First-principles data

## Re3Ge3As4 (Im-3m), (211) surface
r²SCAN results
electron work function: 4.71 eV

## CaMgSi (calcium magnesium silicide) (I4/mmm), (112) face
r²SCAN results
electron work function: 3.87 eV

## MoGe2 (molybdenum germanide) (Pnma), (100) face
r²SCAN results
electron work function: 4.85 eV

## EuGe2-type SrGe2, (11-20) face
GGA-PBE results
electron work function: 3.56 eV

## CrB-type YbSi (Cmcm), (010) face
r2SCAN+rVV10 results
electron work function: 2.42 eV

## La2ThBi3 (I4/mmm), (001) surface
r2SCAN+rVV10 results
electron work function: 3.18 eV

## Sr2Ir2Al intermetallic (C2/c), (111) face
GGA-PBE results
electron work function: 2.47 eV

## PtHg2 intermetallic (P4/mmm), (100) face
GGA-PBE results
electron work function: 4.34 eV

## φ-AgIn2 (I4/mcm), (101) surface
GGA-PBE results
electron work function: 4.01 eV

## Ca3Co2Al4Si7 (calcium cobalt aluminum silicide) (P-3m1), (11-20) face, NM calculation
r²SCAN results
electron work function: 4.16 eV

## ThRh intermetallic (Pm-3m), (310) face
r2SCAN+rVV10 results
electron work function: 3.13 eV

## KNi3Sn5 intermetallic (P6/mmm), (0001) face, NM calculation
GGA-PBE results
electron work function: 1.92 eV

## BeZnAl6As8 (beryllium zinc aluminum arsenide) (P3m1), (11-20) face
r²SCAN results
electron work function: 5.51 eV

## AlB2-type YB2, (11-20) face
GGA-PBE results
electron work function: 2.96 eV

## Ta7Mo2Sb (tantalum molybdenum antimonide) (P4/nmm), (001) face
r2SCAN+rVV10 results
electron work function: 4.45 eV

## body-centered cubic Au, (001) face
r²SCAN results
electron work function: 4.97 eV
observed: Au (fcc, Fm-3m): work function = 5.47 eV (single crystal, (001) face)

## Ta4N5 (tantalum nitride) (I4/m), (100) face
r2SCAN+rVV10 results
electron work function: 3.81 eV

## ThRu2Si2 (thorium ruthenium silicide) (I4/mmm), (001) face, another termination
r2SCAN+rVV10 results
electron work function: 2.44 eV

## Ac3Pd2As2 (actinium palladium arsenide) (R-3m), (10-17) face
r²SCAN results
electron work function: 3.09 eV

## WB3 (tungsten boride) (C2/m), (40-1) face
r²SCAN results
electron work function: 4.86 eV

## KPt2P2 (potassium platinum phosphide) (C2/m), (001) face
r²SCAN results
electron work function: 0.89 eV

## LaB2 (lanthanum boride) (P6/mmm), (11-21) face
GGA-PBE results
electron work function: 2.32 eV

## KPd2Ag intermetallic (R-3m), (0001) face
r²SCAN results
electron work function: 2.55 eV

## δ-Ni2Si, (101) face, NM calculation
r²SCAN results
electron work function: 4.95 eV
observed: Ni2Si (Pnma): work function = 4.94 eV

## VPS (Immm), (011) face
GGA-PBE results
electron work function: 5.34 eV

## La2NiIr intermetallic (Fm-3m), (110) face, NM calculation
r²SCAN results
electron work function: 2.60 eV

## Ca2Pt intermetallic (Pnnm), (101) face
GGA-PBE results
electron work function: 2.91 eV

## CaBeSi (P63/mmc), (10-10) surface
r²SCAN results
electron work function: 3.52 eV

## LaIr2B2C (I4/mmm), (112) face
r²SCAN results
electron work function: 4.05 eV

## KZrSe2 (R-3m), (10-14) surface
GGA-PBE results
electron work function: 2.91 eV

## Nb3B2 (niobium boride) (P4/mbm), (110) face
GGA-PBE results
electron work function: 3.61 eV
observed: Nb3B2 (P4/mbm): work function = 3.37 eV (298 K)

## NiSi3P (P-3m1), (0001) surface, no spin
r²SCAN results
electron work function: 5.42 eV